| crystal | symmetry | case | functional | remark | E_surf [J/m2] |
|---|---|---|---|---|---|
| tin bismuth selenide SnBiSe3 | P21/m | (010) surface, thickness t = 8.1 Å | r²SCAN+D3(BJ)+SOC | doubtful: it includes the strain energy of another functional's geometry | 0.3 |
| cesium thallium manganese chloride Cs2TlMnCl6 | Fm-3m | (110) surface, thickness t = 14.9 Å | HSE06 | doubtful: it includes the strain energy of another functional's geometry | 0.1 |
| Co-Cu compound CoCu2 | P-6m2 | (11-20) surface, thickness t = 7.4 Å | HSEsol | doubtful: it includes the strain energy of another functional's geometry | 1.9 |
| lithium uranium nitride Li2UN2 | P-3m1 | (11-20) surface, thickness t = 6.9 Å | r²SCAN | - | 1.1 |
| Au-Ag-Ga compound Au3Ag3Ga | P63/m | (0001) surface, thickness t = 11.8 Å | PET-OMat-S (machine-learned potential) | - | 0.7 |
| Au-Cu-Sn compound AuCuSn2 | R-3 | (11-20) surface, thickness t = 3.7 Å | GGA-PBEsol | - | 0.7 |
| (010) rubidium hydrogen sulfide surface | P21/m | thickness t = 20.2 Å | r²SCAN | - | 0.2 |
| U-Ni-Sn compound U2Ni2Sn | P4/mbm | (100) surface, thickness t = 10.0 Å | r²SCAN | doubtful: the cell isn't fully relaxed | 1.4 |
| Ba2CaUO6 | P21/c | (010) surface, 9.1 Å film | HSE06 | - | 1.0 |
| strontium silver zirconium sulfide Sr2Ag2ZrS5 | C2/m | (010) surface, thickness t = 5.8 Å | r²SCAN | - | 0.9 |
| (110) antifluorite magnesium germanide surface | - | thickness t = 13.5 Å | HISS | doubtful: it includes the strain energy of another functional's geometry | 0.9 |
| TiNi4 | I4/m | (110) surface, 7.9 Å film | MS1 | doubtful: it includes the strain energy of another functional's geometry | 2.6 |
| hafnium rhodium antimonide Hf5RhSb2 | I4/mcm | (101) surface, thickness t = 7.3 Å | HSE06 | doubtful: it includes the strain energy of another functional's geometry | 1.6 |
| (110) Ga2GeTe surface | I-42d | thickness t = 4.2 Å | LDA | doubtful: it includes the strain energy of another functional's geometry | 0.6 |
| Ti3Pt2NiSi3 | Imm2 | (100) surface, 8.1 Å film | HSE06 | doubtful: it includes the strain energy of another functional's geometry | 2.4 |
| CaSn2Bi2 | Cmcm | (001) surface, 9.2 Å film | GGA-PBEsol | - | 0.5 |